First-principles data

Crystal & Case & Theory & Remark & Intrinsic coercive field for forward switching, from the steepest slope of the energy path [MV/cm] & Ideal coercive field from the steepest point of the switching energy profile, backward [MV/cm] \\
\hline
polar orthorhombic (Pca21) ZrO2 with Gd on 6.25% of the cation sites and compensating vacancies on 1.56% of the O sites & (001) film at +2% biaxial strain, one quasi-random Zr30Gd2O63 cell, uniform polarization reversal through the tetragonal structure & r2SCAN+rVV10 & this method missed its lab check; the tetragonal structure is no minimum here, so the path may pass by others; real films switch at far lower fields & 5.9 & 4.7 \\
scandium-doped wurtzite AlN (25% of cation sites) & cell relaxed to zero stress, single Al36Sc12N48 SQS, all units switched together via the layered hexagonal phase & PBEsol & the same calculation in r2SCAN+rVV10 missed its lab check; real films switch at far lower fields & 13.5 & 13.0 \\
wurtzite Al0.75Sc0.25N with Zn on 2.08% of the cation sites and Si on 2.08% of the cation sites & stress-free, one quasi-random Al34Sc12SiZnN48 cell, uniform polarization reversal through the layered hexagonal structure & LDA & the same calculation in r2SCAN+rVV10 missed its lab check; real films switch at far lower fields & 13.7 & 12.9 \\
Y-doped polar orthorhombic Hf0.5Zr0.5O2 (Pca2₁) with Y on 6.25% of cation sites and charge-compensating vacancies on 1.56% of O sites & unstressed, one Hf15Zr15Y2O63 SQS, uniform polarization inversion, polar → tetragonal → reversed polar & PBEsol & the same calculation in r2SCAN+rVV10 missed its lab check; real films switch at far lower fields & 10.2 & 8.3 \\
Pca2_1 ZrO2:Si with 6.25% Si on the cation sublattice and 3.12% uncompensated O vacancies on the O sublattice & stress-free, one Zr30Si2O62 SQS, homogeneous ferroelectric reversal, oxygen shifting across the cation planes via the Pbcm phase & PBEsol & the same calculation in r2SCAN+rVV10 missed its lab check; real films switch at far lower fields & 17.7 & 17.2 \\
Pca2₁ HfO2 & (101) film, biaxial strain ε = +2%, uniform switching, oxygen passing through the cation planes via the Pbcm structure & LDA & the same calculation in r2SCAN+rVV10 missed its lab check; real films switch at far lower fields & 20.3 & 20.2 \\
Gd–Ti co-doped polar o-phase HfO2 (Pca2_1) with Gd on 12.5% and Ti on 6.25% of cation sites, compensated by vacancies on 3.12% of O sites & stress-free, one Hf26Gd4Ti2O62 SQS, homogeneous ferroelectric reversal, oxygen shifting across the cation planes via the Pbcm phase & LDA & the same calculation in r2SCAN+rVV10 missed its lab check; the polar phase is strongly distorted; real films switch at far lower fields & 17.7 & 27.0 \\
scandium-doped wurtzite GaN, 16.7% of cation sites, column-ordered along the c direction & mechanically free, Ga40Sc8N48 cell, homogeneous polarity inversion along the layered hexagonal pathway & r2SCAN+rVV10 & this method missed its lab check; real films switch at far lower fields & 33.8 & 33.9 \\